With r2SCAN with spin-orbit coupling, we obtain for triclinic AlBeZn3AsS4 in P1 an overall share of the valence edge's spins on one axis in r2SCAN of 90 %, a spin splitting at the conduction edge in r2SCAN of 0.000 meV, a linear coefficient of the conduction edge's spin splitting in r2SCAN of 0.03 eV Å, a share of Rashba's pattern in the conduction edge's spins in r2SCAN of 0.00 % and a valley splitting of the valence edge in r2SCAN of 0.000 meV.